Within r²SCAN and HSE06, Gd2OS2 (space group P21/c, #14) is found to have an ωLO,max of 480 cm^-1.